Simulation summary

With DFT-r2SCAN, we obtain for the Frank partial of vacancy type in ZnSe (F-43m) (Burgers vector 1/3⟨111⟩, line along ⟨110⟩, fault plane (111), lowest core structure found, dipole array with cores 17 Å apart) (remark: not checked against measurements) a prelogarithmic factor Kb²/4π of 0.240 eV/Å and a dislocation excess volume per unit length (average of Se and Zn cores) of 3.8 Å³/Å.

Calculations on the screw-oriented perfect dislocation in InP (F-43m, no. 216) (Burgers vector 1/2⟨110⟩, line along ⟨110⟩, core structure: glide set, reconstructed with a double period, dipole array with cores 20 Å apart) with DFT-r2SCAN (remark: not checked against measurements) yield a prelogarithmic factor Kb²/4π of 0.277 eV/Å and an excess volume per unit length, ΔV/L of 1.7 Å³/Å.

Calculations on the Shockley partial of 90° character in ZnS (F-43m, no. 216) (Burgers vector 1/6⟨112⟩, line along ⟨110⟩, glide plane (111), lowest core structure found, dipole array with cores 18 Å apart) with DFT-r2SCAN (remark: not checked against measurements) yield a prelogarithmic factor Kb²/4π of 0.125 eV/Å and a dislocation excess volume per unit length (average of S and Zn cores) of 1.5 Å³/Å.

Calculations on the (a+c)-type threading dislocation in InN (P6_3mc, no. 186) (Burgers vector 1/3⟨11-23⟩, line along [0001], glide plane (1-100), lowest core structure found, dipole array with cores 19 Å apart) with DFT-r2SCAN (remark: not checked against measurements) yield a prelogarithmic factor Kb²/4π of 1.353 eV/Å and an average excess volume per unit length of the two inequivalent dislocation cores of -2.6 Å³/Å.

With DFT-r2SCAN, we obtain for the perfect 60° dislocation in BAs (F-43m) (Burgers vector 1/2⟨110⟩, line along ⟨110⟩, glide plane (111), core structure: glide set, with a 5/7 ring and a single period, dipole array with cores 17 Å apart) (remark: not checked against measurements) a prelogarithmic factor Kb²/4π of 0.859 eV/Å and a dislocation excess volume per unit length (average of As and B cores) of 2.4 Å³/Å.

Calculations on the Frank partial of vacancy type in Ge (Fd-3m) (Burgers vector 1/3⟨111⟩, line along ⟨110⟩, fault plane (111), core structure: 5/7 ring, with every atom fourfold, dipole array with cores 17 Å apart) with DFT-r2SCAN (remark: not checked against measurements) yield a prelogarithmic factor Kb²/4π of 0.376 eV/Å and an excess volume per unit length, ΔV/L of 2.0 Å³/Å.

With DFT-r2SCAN, we obtain for the Shockley partial of 30° character in SiC (F-43m, no. 216) (Burgers vector 1/6⟨112⟩, line along ⟨110⟩, glide plane (111), core structure: shuffle set, without the glide set's core column, dipole array with cores 14 Å apart) (remark: not checked against measurements) a prelogarithmic factor Kb²/4π of 0.319 eV/Å and a dislocation excess volume per unit length (average of C and Si cores) of 3.1 Å³/Å.

With DFT-r2SCAN, we obtain for the 90° Shockley partial on (0001) in AlN (P6_3mc, no. 186) (Burgers vector 1/3⟨1-100⟩, line along ⟨11-20⟩, glide plane (0001), lowest core structure found, dipole array with cores 14 Å apart) (remark: not checked against measurements) a prelogarithmic factor Kb²/4π of 0.283 eV/Å and a dislocation excess volume per unit length (average of Al and N cores) of 1.1 Å³/Å.

Calculations on the screw-oriented perfect dislocation in BP (F-43m, no. 216) (Burgers vector 1/2⟨110⟩, line along ⟨110⟩, lowest core structure found, dipole array with cores 16 Å apart) with DFT-r2SCAN (remark: not checked against measurements) yield a prelogarithmic factor Kb²/4π of 0.862 eV/Å and an excess volume per unit length, ΔV/L of 2.6 Å³/Å.

With DFT-r2SCAN, we obtain for the Shockley partial of 90° character in AlP (F-43m, no. 216) (Burgers vector 1/6⟨112⟩, line along ⟨110⟩, glide plane (111), core structure: glide set, with the single-period reconstruction, dipole array with cores 19 Å apart) (remark: not checked against measurements) a prelogarithmic factor Kb²/4π of 0.174 eV/Å and a dislocation excess volume per unit length (average of Al and P cores) of -0.5 Å³/Å.